1. Heusler YPd₂Sn(111) surface, terminated by half a layer of Sn, with Pd beneath: r2SCAN tensile surface stress averaged over directions 1.1 N/m
2. tantala(100) surface (C2/m), O-terminated, with TaO beneath, from the bulk band edges: HSE06 ionization energy 7.95 eV
3. lithium aluminum nitride (Ia3̄), self-trapped electron polaron: r2SCAN (remark: no self-trapped carrier was found) trapping energy 0.00 eV
4. AgCuCdSiSe₄ (I4̄), strontium dopant on a silver site (SrAg): r2SCAN with HSE06 band edges transition level above valence band (+1/0) 1.36 eV, transition level below conduction band (+1/0) 0.01 eV
5. half-Heusler DyPtSb(311) surface, terminated by half a layer of Dy, with Pt beneath, from the bulk band edges: HSE06 (remark: 4f levels left out) electron affinity 2.77 eV
6. Ti₆Ge₅ (Ibam), neutral titanium-site vacancy (VTi), 8g site at (0, 0.31, 0.25), under Ti-rich conditions: r2SCAN formation energy 2.11 eV
7. MnSnSb₂O₈(110) surface (Cmmm), terminated by 2 O, with MnSn beneath: r2SCAN work function 6.28 eV
8. half-Heusler ErPtSb(100) surface, Pt-terminated, with ErSb beneath, from the bulk band edges: HSE06 (remark: 4f levels left out) ionization energy 4.21 eV
9. CuNb₃O₈(102̄) surface (P2₁/c), O-terminated, with CuO beneath, from the bulk band edges: r2SCAN ionization energy 6.43 eV
10. BaScCo₄P₄(100) surface (P4/mmm), BaCo₂P₂-terminated, with ScCo₂P₂ beneath: r2SCAN work function 3.35 eV
11. rhombohedral aluminum carbide(011̄5) surface (R3̄m), Al-terminated, with Al and C beneath: r2SCAN outer atoms move out from slab middle (Al) -0.40 Å
12. Ta2Pt3S8 (Pbam): r2SCAN formation energy -0.88 eV per atom